{"formula": "intermetallic V4GaPb", "sg": "P4/mmm", "xc": "MS0", "remark": "doubtful: it includes the strain energy of another functional's geometry", "ΔEf [eV/atom]": -0.05}
{"formula": "Pt2Ag3", "sg": "R-3m", "xc": "RPA@r2SCAN", "ΔEf [eV/atom]": -0.07}
{"formula": "titanium molybdenum aluminum carbide (TiMoAlC)", "sg": "P-3m1", "xc": "DFT-LDA", "ΔEf [eV/atom]": -0.54}
{"formula": "C20H12As4S4", "sg": "C2/c", "xc": "r2SCAN+D3(BJ)", "ΔEf [eV/atom]": 0.05}
{"formula": "intermetallic MnNi2", "sg": "Cmcm", "xc": "DFT (PBEsol)", "remark": "not the ground state", "ΔEf [eV/atom]": 0.02}
{"formula": "titanium molybdenum tin sulfide (TiMoSnS6)", "sg": "R3", "xc": "DFT-LDA", "remark": "doubtful: it includes the strain energy of another functional's geometry", "ΔEf [eV/atom]": -0.91}
{"formula": "intermetallic Ag8Cd", "sg": "I4/mmm", "xc": "PET-MAD-S 1.6 (machine-learned potential)", "ΔEf [eV/atom]": -0.02}
{"formula": "iron platinum palladium antimonide (FePt4PdSb)", "sg": "P4/mmm", "xc": "r2SCAN meta-GGA", "ΔEf [eV/atom]": -0.32}
{"formula": "molybdenum tin carbide (Mo2Sn2C)", "sg": "P63/mmc", "xc": "DFT (PBEsol)", "ΔEf [eV/atom]": -0.03}
{"formula": "intermetallic WAu8", "sg": "I4/mmm", "xc": "rMS-RPBEl", "remark": "doubtful: it includes the strain energy of another functional's geometry", "ΔEf [eV/atom]": 0.23}
{"formula": "TaVPd4Ni2", "sg": "C222", "xc": "r2SCAN meta-GGA", "ΔEf [eV/atom]": -0.29}
{"formula": "strontium magnesium silver silicide (SrMg2AgSi)", "sg": "I4mm", "xc": "DFT-LDA", "ΔEf [eV/atom]": -0.35}
{"formula": "Zn3Hg3S4Te2", "sg": "P3m1", "xc": "PBEsol+D3(BJ)", "remark": "doubtful: it includes the strain energy of another functional's geometry", "ΔEf [eV/atom]": -0.29}
{"formula": "potassium iridium selenide (KIrSe2)", "sg": "P-3m1", "xc": "SevenNet-0 (machine-learned potential)", "ΔEf [eV/atom]": -0.62}
{"formula": "lanthanum bismuth aluminum oxide (LaBiAl2O6)", "sg": "Imm2", "xc": "r2SCAN meta-GGA", "ΔEf [eV/atom]": -2.99}
{"formula": "intermetallic Ti6PdPt", "sg": "Pm-3", "xc": "DFT (PBEsol)", "ΔEf [eV/atom]": -0.52}